DFT results

With r2SCAN+rVV10, we obtain for Br3Sm (No. 63) an in-plane m_e* of 1.1 m_e, a conduction-band density-of-states effective mass of 1.2 m_e, an electron effective density of states (Nc) at 300 K of 3.4e+19 per cm³, an energy separation to the next conduction band of 0.18 eV, a hole effective mass of 0.99 m_e and a m_h* (∥ layers) of 0.76 m_e.

With r2SCAN+rVV10, we obtain for GaSbS3 (Pnma) an in-plane m_e* of 0.63 m_e, a conduction-band density-of-states effective mass of 0.72 m_e, an electron effective density of states (Nc) at 300 K of 1.5e+19 per cm³, an energy separation to the next conduction band of 0.38 eV, a hole effective mass of 1.3 m_e and a m_h* (∥ layers) of 0.88 m_e.

Calculations on C24H26Cd2N4O10 (No. 2) with r2SCAN+rVV10 yield an in-plane m_e* of 6.0 m_e, a conduction-band density-of-states effective mass of 9.4 m_e, an electron effective density of states (Nc) at 300 K of 7.2e+20 per cm³, an energy separation to the next conduction band of 0.06 eV, a m_h* (∥ layers) of 38 m_e and an effective hole mass for density of states calculations of 16 m_e.

With r2SCAN+rVV10, we obtain for NaC3H2O3N3·H2O (No. 2) an in-plane m_e* of 5.3 m_e, a conduction-band density-of-states effective mass of 7.3 m_e, an electron effective density of states (Nc) at 300 K of 4.9e+20 per cm³, an energy separation to the next conduction band of 0.11 eV, a hole effective mass of 18 m_e and a m_h* (∥ layers) of 20 m_e.

Calculations on C10H8Hg2N6S4 (No. 15) with r2SCAN+rVV10 yield an in-plane m_e* of 2.1 m_e, a conduction-band density-of-states effective mass of 3.6 m_e, an electron effective density of states (Nc) at 300 K of 1.7e+20 per cm³, an energy separation to the next conduction band of 0.00 eV, a hole effective mass of 6.8 m_e and a m_h* (∥ layers) of 6.1 m_e.

Calculations on Br2CdI (No. 2) with r2SCAN+rVV10 yield an in-plane m_e* of 0.61 m_e, a conduction-band density-of-states effective mass of 1.8 m_e, an electron effective density of states (Nc) at 300 K of 6.3e+19 per cm³, an energy separation to the next conduction band of 2.20 eV, a hole effective mass of 2.8 m_e and a m_h* (∥ layers) of 1.9 m_e.

With r2SCAN+rVV10, we obtain for I2SSeZr (No. 2) an in-plane m_e* of 5.8 m_e, a conduction-band density-of-states effective mass of 7.0 m_e, an electron effective density of states (Nc) at 300 K of 4.6e+20 per cm³, an energy separation to the next conduction band of 0.72 eV, a hole effective mass of 1.2 m_e and a m_h* (∥ layers) of 1.6 m_e.

With r2SCAN+rVV10, we obtain for FO4Sb3 (No. 9) an in-plane m_e* of 1.2 m_e, a conduction-band density-of-states effective mass of 1.8 m_e, an electron effective density of states (Nc) at 300 K of 6e+19 per cm³, an energy separation to the next conduction band of 0.30 eV, a hole effective mass of 5.6 m_e and a m_h* (∥ layers) of 3.8 m_e.

With r2SCAN+rVV10, we obtain for GdPS2Se2 (No. 2) an in-plane m_e* of 0.94 m_e, a conduction-band density-of-states effective mass of 2.0 m_e, an electron effective density of states (Nc) at 300 K of 6.8e+19 per cm³, an energy distance to the next-lowest conduction band with the same spin orientation of 0.22 eV, a hole effective mass of 1.5 m_e and a m_h* (∥ layers) of 1.4 m_e.

With r2SCAN+rVV10, we obtain for Br6GeHf (No. 12) an in-plane m_e* of 0.54 m_e, a conduction-band density-of-states effective mass of 3.3 m_e, an electron effective density of states (Nc) at 300 K of 1.5e+20 per cm³, an energy separation to the next conduction band of 0.05 eV, a hole effective mass of 0.53 m_e and a m_h* (∥ layers) of 0.37 m_e.

Calculations on C17H17NO4Zn (No. 5) with r2SCAN+rVV10 yield an in-plane m_e* of 2.1 m_e, a conduction-band density-of-states effective mass of 3.0 m_e, an electron effective density of states (Nc) at 300 K of 1.3e+20 per cm³, an energy separation to the next conduction band of 0.12 eV, a hole effective mass of 4.2 m_e and a m_h* (∥ layers) of 2.8 m_e.

Calculations on C14H13AgF6N5P (No. 2) with r2SCAN+rVV10 yield an in-plane m_e* of 2.9 m_e, a conduction-band density-of-states effective mass of 4.9 m_e, an electron effective density of states (Nc) at 300 K of 2.7e+20 per cm³, an energy separation to the next conduction band of 0.02 eV, a hole effective mass of 23 m_e and a m_h* (∥ layers) of 16 m_e.